Computed values

reaction Mo(C6H6)(CO)3* + O* → Mo(cyclo[CCHCHCHCHCH])(CO)3* + OH* on Mo(110) / RPBE//rev-vdW-DF2 (remark: this method puts whole depositions too far uphill) / reaction energy (each species adsorbed separately) 1.08 eV
reaction CH3C(CH2)C(CH3)CH3* → dmbd* + H* on Ru(10-11), dmbd: 2,3-dimethylbutadiene / r²SCAN+rVV10//rev-vdW-DF2 (remark: not checked against measurements) / reaction energy (each species adsorbed separately) -0.75 eV